Computed values

With r2SCAN+rVV10, we obtain for a surface F atom (bonded to 2 Hf; 3.1 Å below the adsorbate-free surface's top heavy atom) beside intact adsorbed AlCl3 on fluorinated monoclinic HfO2(-111), with 18.3 F per nm² (coverage 0.76 per nm²) (remark: the surface is metastable, as it has a lower form; a bond of the surface opens) a smallest bonded F–Hf distance of 2.06 Å and a F-Hf bond length (max) of 2.08 Å.